Simulation summary

compound	space group	system	method	result
MgPo	P6_3/mmc, hexagonal	temperature: 900, bands: hse06, carriers: electrons, doping: 19	AMSET without the carriers' screening of phonons (r²SCAN's bands fitted to HSE06's, with spin-orbit coupling)	mobility of electrons at 900 K by AMSET 46 cm²/(V s); mobility of electrons at 900 K by AMSET along the second-best axis 44 cm²/(V s); share of polar phonons in the pure crystal's scattering of electrons at 900 K 98 %; rate at which polar phonons scatter electrons in the pure crystal at 900 K 169.6 per ps; mobility with 10¹⁹ electrons per cm³ at 900 K by AMSET 45 cm²/(V s); conductivity with 10¹⁹ electrons per cm³ at 900 K by AMSET 224 S/cm
Au3TaTe4	P-43m, cubic	temperature: 900, bands: hse06, carriers: electrons, doping: 19	AMSET without the carriers' screening of phonons (r²SCAN's bands fitted to HSE06's, with spin-orbit coupling)	mobility of electrons at 900 K by AMSET 4 cm²/(V s); mobility of electrons at 900 K by AMSET along the second-best axis 4 cm²/(V s); share of polar phonons in the pure crystal's scattering of electrons at 900 K 86 %; rate at which polar phonons scatter electrons in the pure crystal at 900 K 120.3 per ps; mobility with 10¹⁹ electrons per cm³ at 900 K by AMSET 3 cm²/(V s); conductivity with 10¹⁹ electrons per cm³ at 900 K by AMSET 4 S/cm
Li6LaSb3	R-3m, rhombohedral	temperature: 900, bands: hse06, carriers: electrons, doping: 19	AMSET without the carriers' screening of phonons (r²SCAN's bands fitted to HSE06's, with spin-orbit coupling)	mobility of electrons at 900 K by AMSET 19 cm²/(V s); mobility of electrons at 900 K by AMSET along the second-best axis 24 cm²/(V s); share of polar phonons in the pure crystal's scattering of electrons at 900 K 95 %; rate at which polar phonons scatter electrons in the pure crystal at 900 K 212.8 per ps; mobility with 10¹⁹ electrons per cm³ at 900 K by AMSET 19 cm²/(V s); conductivity with 10¹⁹ electrons per cm³ at 900 K by AMSET 68 S/cm
Ag2ZnO2	P4_12_12, tetragonal	temperature: 900, bands: hse06, carriers: electrons, doping: 19	AMSET without the carriers' screening of phonons (r²SCAN's bands fitted to HSE06's, with spin-orbit coupling)	mobility of electrons at 900 K by AMSET 17 cm²/(V s); mobility of electrons at 900 K by AMSET along the second-best axis 14 cm²/(V s); share of polar phonons in the pure crystal's scattering of electrons at 900 K 97 %; rate at which polar phonons scatter electrons in the pure crystal at 900 K 192.4 per ps; mobility with 10¹⁹ electrons per cm³ at 900 K by AMSET 15 cm²/(V s); conductivity with 10¹⁹ electrons per cm³ at 900 K by AMSET 24 S/cm
LiMoO2	P-1	-	AMSET without the carriers' screening of phonons (r²SCAN's bands fitted to HSE06's, with spin-orbit coupling)	mobility of electrons at 900 K by AMSET 4 cm²/(V s); peak power factor with electrons at 900 K by AMSET 13.8 μW/(cm K²); Seebeck coefficient with 10¹⁹ electrons per cm³ at 900 K by AMSET -534 μV/K; peak figure of merit with electrons at 900 K for an assumed lattice 0.79; mobility of electrons at 900 K by AMSET along the second-best axis 1 cm²/(V s); rate at which polar phonons scatter electrons in the pure crystal at 900 K 317.8 per ps
CaMo2O4	P-1, triclinic	temperature: 900, bands: hse06, carriers: electrons, doping: 19	AMSET without the carriers' screening of phonons (r²SCAN's bands fitted to HSE06's, with spin-orbit coupling)	mobility of electrons at 900 K by AMSET 3 cm²/(V s); mobility of electrons at 900 K by AMSET along the second-best axis 1 cm²/(V s); share of polar phonons in the pure crystal's scattering of electrons at 900 K 96 %; rate at which polar phonons scatter electrons in the pure crystal at 900 K 283.7 per ps; mobility with 10¹⁹ electrons per cm³ at 900 K by AMSET 3 cm²/(V s); conductivity with 10¹⁹ electrons per cm³ at 900 K by AMSET 5 S/cm
Ra2YBiO6	Fm-3m, cubic	temperature: 900, bands: hse06, carriers: electrons, doping: 19	AMSET without the carriers' screening of phonons (r²SCAN's bands fitted to HSE06's, with spin-orbit coupling)	mobility of electrons at 900 K by AMSET 5 cm²/(V s); mobility of electrons at 900 K by AMSET along the second-best axis 5 cm²/(V s); share of polar phonons in the pure crystal's scattering of electrons at 900 K 96 %; rate at which polar phonons scatter electrons in the pure crystal at 900 K 663.1 per ps; mobility with 10¹⁹ electrons per cm³ at 900 K by AMSET 5 cm²/(V s); conductivity with 10¹⁹ electrons per cm³ at 900 K by AMSET 7 S/cm
ordered W0.5Mo0.5Te2	P-6m2, hexagonal	temperature: 900, bands: hse06, carriers: electrons, doping: 19	AMSET without the carriers' screening of phonons (r²SCAN's bands fitted to HSE06's, with spin-orbit coupling)	mobility of electrons at 900 K by AMSET 61 cm²/(V s); mobility of electrons at 900 K by AMSET along the second-best axis 76 cm²/(V s); share of polar phonons in the pure crystal's scattering of electrons at 900 K 70 %; rate at which polar phonons scatter electrons in the pure crystal at 900 K 23.5 per ps; mobility with 10¹⁹ electrons per cm³ at 900 K by AMSET 37 cm²/(V s); conductivity with 10¹⁹ electrons per cm³ at 900 K by AMSET 59 S/cm
SnWO4	Pnna	temperature: 900, bands: hse06, carriers: electrons, doping: 19	AMSET without the carriers' screening of phonons (r²SCAN's bands fitted to HSE06's, with spin-orbit coupling)	mobility of electrons at 900 K by AMSET 1 cm²/(V s); mobility of electrons at 900 K by AMSET along the second-best axis 1 cm²/(V s); share of polar phonons in the pure crystal's scattering of electrons at 900 K 88 %; rate at which polar phonons scatter electrons in the pure crystal at 900 K 796.6 per ps; mobility with 10¹⁹ electrons per cm³ at 900 K by AMSET 1 cm²/(V s); conductivity with 10¹⁹ electrons per cm³ at 900 K by AMSET 2 S/cm
GaRh3O6	R3, rhombohedral	temperature: 900, bands: hse06, carriers: electrons, doping: 19	AMSET without the carriers' screening of phonons (r²SCAN's bands fitted to HSE06's, with spin-orbit coupling)	mobility of electrons at 900 K by AMSET 3 cm²/(V s); mobility of electrons at 900 K by AMSET along the second-best axis 3 cm²/(V s); share of polar phonons in the pure crystal's scattering of electrons at 900 K 70 %; rate at which polar phonons scatter electrons in the pure crystal at 900 K 164.0 per ps; mobility with 10¹⁹ electrons per cm³ at 900 K by AMSET 3 cm²/(V s); conductivity with 10¹⁹ electrons per cm³ at 900 K by AMSET 4 S/cm
Cs4HgGa12Sb6P4	I-43m, cubic	temperature: 900, bands: hse06, carriers: electrons, doping: 19	AMSET without the carriers' screening of phonons (r²SCAN's bands fitted to HSE06's, with spin-orbit coupling)	mobility of electrons at 900 K by AMSET 84 cm²/(V s); mobility of electrons at 900 K by AMSET along the second-best axis 84 cm²/(V s); share of polar phonons in the pure crystal's scattering of electrons at 900 K 89 %; rate at which polar phonons scatter electrons in the pure crystal at 900 K 45.8 per ps; mobility with 10¹⁹ electrons per cm³ at 900 K by AMSET 67 cm²/(V s); conductivity with 10¹⁹ electrons per cm³ at 900 K by AMSET 107 S/cm
Cu3TaTe2Se2	Cmm2, orthorhombic	temperature: 900, bands: hse06, carriers: electrons, doping: 19	AMSET without the carriers' screening of phonons (r²SCAN's bands fitted to HSE06's, with spin-orbit coupling)	mobility of electrons at 900 K by AMSET 18 cm²/(V s); mobility of electrons at 900 K by AMSET along the second-best axis 19 cm²/(V s); share of polar phonons in the pure crystal's scattering of electrons at 900 K 65 %; rate at which polar phonons scatter electrons in the pure crystal at 900 K 38.7 per ps; mobility with 10¹⁹ electrons per cm³ at 900 K by AMSET 11 cm²/(V s); conductivity with 10¹⁹ electrons per cm³ at 900 K by AMSET 18 S/cm
KBaBiUO7	Imma	temperature: 900, bands: hse06, carriers: electrons, doping: 19	AMSET without the carriers' screening of phonons (r²SCAN's bands fitted to HSE06's, with spin-orbit coupling)	mobility of electrons at 900 K by AMSET 1 cm²/(V s); mobility of electrons at 900 K by AMSET along the second-best axis 0.0 cm²/(V s); share of polar phonons in the pure crystal's scattering of electrons at 900 K 95 %; rate at which polar phonons scatter electrons in the pure crystal at 900 K 1162.9 per ps; mobility with 10¹⁹ electrons per cm³ at 900 K by AMSET 1 cm²/(V s); conductivity with 10¹⁹ electrons per cm³ at 900 K by AMSET 1 S/cm
chalcopyrite CuBTe2	-	temperature: 900, bands: hse06, carriers: electrons, doping: 19	AMSET without the carriers' screening of phonons (r²SCAN's bands fitted to HSE06's, with spin-orbit coupling)	mobility of electrons at 900 K by AMSET 199 cm²/(V s); mobility of electrons at 900 K by AMSET along the second-best axis 156 cm²/(V s); share of polar phonons in the pure crystal's scattering of electrons at 900 K 68 %; rate at which polar phonons scatter electrons in the pure crystal at 900 K 10.2 per ps; mobility with 10¹⁹ electrons per cm³ at 900 K by AMSET 89 cm²/(V s); conductivity with 10¹⁹ electrons per cm³ at 900 K by AMSET 142 S/cm
Ru2HfSi	Fm-3m	temperature: 900, bands: hse06, carriers: electrons, doping: 19	AMSET without the carriers' screening of phonons (r²SCAN's bands fitted to HSE06's, with spin-orbit coupling)	mobility of electrons at 900 K by AMSET 14 cm²/(V s); mobility of electrons at 900 K by AMSET along the second-best axis 14 cm²/(V s); share of polar phonons in the pure crystal's scattering of electrons at 900 K 82 %; rate at which polar phonons scatter electrons in the pure crystal at 900 K 112.3 per ps; mobility with 10¹⁹ electrons per cm³ at 900 K by AMSET 13 cm²/(V s); conductivity with 10¹⁹ electrons per cm³ at 900 K by AMSET 23 S/cm
Au3InO6	C2/m	temperature: 900, bands: hse06, carriers: electrons, doping: 19	AMSET without the carriers' screening of phonons (r²SCAN's bands fitted to HSE06's, with spin-orbit coupling)	mobility of electrons at 900 K by AMSET 3 cm²/(V s); mobility of electrons at 900 K by AMSET along the second-best axis 4 cm²/(V s); share of polar phonons in the pure crystal's scattering of electrons at 900 K 85 %; rate at which polar phonons scatter electrons in the pure crystal at 900 K 402.9 per ps; mobility with 10¹⁹ electrons per cm³ at 900 K by AMSET 3 cm²/(V s); conductivity with 10¹⁹ electrons per cm³ at 900 K by AMSET 5 S/cm
ordered Cd0.125Zn0.875Se	F-43m, cubic	-	AMSET without the carriers' screening of phonons (r²SCAN's bands fitted to HSE06's, with spin-orbit coupling)	mobility of electrons at 900 K by AMSET 89 cm²/(V s); peak power factor with electrons at 900 K by AMSET 5.0 μW/(cm K²); Seebeck coefficient with 10¹⁹ electrons per cm³ at 900 K by AMSET -198 μV/K; peak figure of merit with electrons at 900 K for an assumed lattice 0.35; mobility of electrons at 900 K by AMSET along the second-best axis 89 cm²/(V s); rate at which polar phonons scatter electrons in the pure crystal at 900 K 119.2 per ps
Au3NbTe4	P-43m	temperature: 900, bands: hse06, carriers: electrons, doping: 19	AMSET without the carriers' screening of phonons (r²SCAN's bands fitted to HSE06's, with spin-orbit coupling)	mobility of electrons at 900 K by AMSET 6 cm²/(V s); mobility of electrons at 900 K by AMSET along the second-best axis 6 cm²/(V s); share of polar phonons in the pure crystal's scattering of electrons at 900 K 86 %; rate at which polar phonons scatter electrons in the pure crystal at 900 K 97.3 per ps; mobility with 10¹⁹ electrons per cm³ at 900 K by AMSET 4 cm²/(V s); conductivity with 10¹⁹ electrons per cm³ at 900 K by AMSET 7 S/cm
B-V2O5	C2/c, monoclinic	temperature: 900, bands: hse06, carriers: electrons, doping: 19	AMSET without the carriers' screening of phonons (r²SCAN's bands fitted to HSE06's, with spin-orbit coupling)	mobility of electrons at 900 K by AMSET 3 cm²/(V s); mobility of electrons at 900 K by AMSET along the second-best axis 2 cm²/(V s); share of polar phonons in the pure crystal's scattering of electrons at 900 K 99 %; rate at which polar phonons scatter electrons in the pure crystal at 900 K 415.5 per ps; mobility with 10¹⁹ electrons per cm³ at 900 K by AMSET 3 cm²/(V s); conductivity with 10¹⁹ electrons per cm³ at 900 K by AMSET 4 S/cm
Ba3GaN3	P2_1/c, monoclinic	temperature: 900, bands: hse06, carriers: electrons, doping: 19	AMSET without the carriers' screening of phonons (r²SCAN's bands fitted to HSE06's, with spin-orbit coupling)	mobility of electrons at 900 K by AMSET 1 cm²/(V s); mobility of electrons at 900 K by AMSET along the second-best axis 1 cm²/(V s); share of polar phonons in the pure crystal's scattering of electrons at 900 K 95 %; rate at which polar phonons scatter electrons in the pure crystal at 900 K 661.6 per ps; mobility with 10¹⁹ electrons per cm³ at 900 K by AMSET 1 cm²/(V s); conductivity with 10¹⁹ electrons per cm³ at 900 K by AMSET 2 S/cm
wurtzite BeTe	P6_3mc, hexagonal	temperature: 900, bands: hse06, carriers: electrons, doping: 19	AMSET without the carriers' screening of phonons (r²SCAN's bands fitted to HSE06's, with spin-orbit coupling)	mobility of electrons at 900 K by AMSET 44 cm²/(V s); mobility of electrons at 900 K by AMSET along the second-best axis 56 cm²/(V s); share of polar phonons in the pure crystal's scattering of electrons at 900 K 63 %; rate at which polar phonons scatter electrons in the pure crystal at 900 K 62.9 per ps; mobility with 10¹⁹ electrons per cm³ at 900 K by AMSET 31 cm²/(V s); conductivity with 10¹⁹ electrons per cm³ at 900 K by AMSET 50 S/cm
RbMo2O4	P1	temperature: 900, bands: hse06, carriers: electrons, doping: 19	AMSET without the carriers' screening of phonons (r²SCAN's bands fitted to HSE06's, with spin-orbit coupling)	mobility of electrons at 900 K by AMSET 1 cm²/(V s); mobility of electrons at 900 K by AMSET along the second-best axis 0.0 cm²/(V s); share of polar phonons in the pure crystal's scattering of electrons at 900 K 95 %; rate at which polar phonons scatter electrons in the pure crystal at 900 K 787.0 per ps; mobility with 10¹⁹ electrons per cm³ at 900 K by AMSET 1 cm²/(V s); conductivity with 10¹⁹ electrons per cm³ at 900 K by AMSET 2 S/cm
γ-Bi2MoO6	-	temperature: 900, bands: hse06, carriers: electrons, doping: 19	AMSET without the carriers' screening of phonons (r²SCAN's bands fitted to HSE06's, with spin-orbit coupling)	mobility of electrons at 900 K by AMSET 1 cm²/(V s); mobility of electrons at 900 K by AMSET along the second-best axis 0.0 cm²/(V s); share of polar phonons in the pure crystal's scattering of electrons at 900 K 91 %; rate at which polar phonons scatter electrons in the pure crystal at 900 K 1260.9 per ps; mobility with 10¹⁹ electrons per cm³ at 900 K by AMSET 1 cm²/(V s); conductivity with 10¹⁹ electrons per cm³ at 900 K by AMSET 1 S/cm
demicheleite-(I) (BiSI)	Pnma	temperature: 900, bands: hse06, carriers: electrons, doping: 19	AMSET without the carriers' screening of phonons (r²SCAN's bands fitted to HSE06's, with spin-orbit coupling)	mobility of electrons at 900 K by AMSET 3 cm²/(V s); mobility of electrons at 900 K by AMSET along the second-best axis 1 cm²/(V s); share of polar phonons in the pure crystal's scattering of electrons at 900 K 96 %; rate at which polar phonons scatter electrons in the pure crystal at 900 K 663.6 per ps; mobility with 10¹⁹ electrons per cm³ at 900 K by AMSET 3 cm²/(V s); conductivity with 10¹⁹ electrons per cm³ at 900 K by AMSET 4 S/cm
CsGaP2	P2_1, monoclinic	temperature: 900, bands: hse06, carriers: electrons, doping: 19	AMSET without the carriers' screening of phonons (r²SCAN's bands fitted to HSE06's, with spin-orbit coupling)	mobility of electrons at 900 K by AMSET 8 cm²/(V s); mobility of electrons at 900 K by AMSET along the second-best axis 7 cm²/(V s); share of polar phonons in the pure crystal's scattering of electrons at 900 K 97 %; rate at which polar phonons scatter electrons in the pure crystal at 900 K 276.6 per ps; mobility with 10¹⁹ electrons per cm³ at 900 K by AMSET 7 cm²/(V s); conductivity with 10¹⁹ electrons per cm³ at 900 K by AMSET 12 S/cm